Calculated properties

According to r2SCAN+U, Ba$_{2}$Fe$_{2}$Ti$_{4}$O$_{13}$ (C2/m) (for T = 300 K) has a κ$_{L}$,a of 3.0 W/(m K), a κ$_{L}$ along b of 5.0 W/(m K) and a phonon thermal conductivity parallel to c of 3.5 W/(m K).